First-principles data

We ran r2SCAN meta-GGA on cubic WCr$_4$Ga (No. 216) and found that its formation energy is 0.24 eV per atom.

We ran r2SCAN meta-GGA on monoclinic MgSn(AsO$_4$)$_2$ (No. 12) and found that its formation energy is -1.76 eV per atom.

When orthorhombic V$_{12}$GaSi$_3$ (No. 47) is calculated with r2SCAN meta-GGA, the formation energy is -0.44 eV per atom.

When orthorhombic Y$_3$Co$_4$ (No. 71) is calculated with r2SCAN meta-GGA, the formation energy is -0.10 eV per atom.

We ran r2SCAN meta-GGA on orthorhombic SrAuAs$_2$ (No. 63) and found that its formation energy is -0.68 eV per atom.

When trigonal SrCaSi$_4$ (No. 164) is calculated with r2SCAN meta-GGA, the formation energy is -0.41 eV per atom.

When tetragonal Nb$_4$FeGe$_3$ (No. 140) is calculated with r2SCAN meta-GGA, the formation energy is -0.46 eV per atom.

We ran r2SCAN meta-GGA on Ca3Ru (Pnma) and found that its formation energy is 0.11 eV per atom.

When monoclinic Hf$_4$In$_5$Ga$_2$ (No. 10) is calculated with r2SCAN meta-GGA, the formation energy is -0.29 eV per atom.

We ran r2SCAN meta-GGA on rhombohedral Mg$_{16}$FeAl$_{12}$ (No. 160) and found that its formation energy is 0.01 eV per atom.

When Ce2ICl5 (Pm) is calculated with r²SCAN+U, the formation energy is -2.54 eV per atom.

We ran r2SCAN meta-GGA on monoclinic Ti$_3$AuC (No. 11) and found that its formation energy is -0.63 eV per atom.

When tetragonal Zr$_2$VSi$_2$ (No. 127) is calculated with r2SCAN meta-GGA, the formation energy is -0.82 eV per atom.

When tetragonal SrCuBi$_2$ (No. 139) is calculated with r²SCAN+rVV10, the formation energy is -0.45 eV per atom.

We ran r2SCAN meta-GGA on tetragonal TaPd$_4$Au$_4$ (No. 139) and found that its formation energy is -0.26 eV per atom.

When monoclinic Hf$_6$CO (No. 12) is calculated with r2SCAN meta-GGA, the formation energy is -0.94 eV per atom.

We ran r2SCAN meta-GGA on orthorhombic Sr$_2$InN$_2$ (No. 64) and found that its formation energy is -0.57 eV per atom.

When monoclinic LaMg$_3$Ga$_2$ (No. 12) is calculated with r2SCAN meta-GGA, the formation energy is -0.41 eV per atom.

When orthorhombic LaMnGa$_4$ (No. 51) is calculated with r2SCAN meta-GGA, the formation energy is -0.42 eV per atom.

We ran r2SCAN meta-GGA on tetragonal HfTi$_2$ZnN (No. 123) and found that its formation energy is -0.93 eV per atom.

When monoclinic Sc$_3$Ni$_2$Ge$_4$ (No. 12) is calculated with r2SCAN meta-GGA, the formation energy is -0.77 eV per atom.

We ran r2SCAN meta-GGA on cubic Fe$_3$Sn$_7$ (No. 229) and found that its formation energy is 0.23 eV per atom.

We ran r²SCAN+rVV10 on Nd4BI3Cl2 (C2/m) and found that its formation energy is -1.58 eV per atom.

When Ga8Al3 (C2/m) is calculated with r2SCAN meta-GGA, the formation energy is 0.13 eV per atom.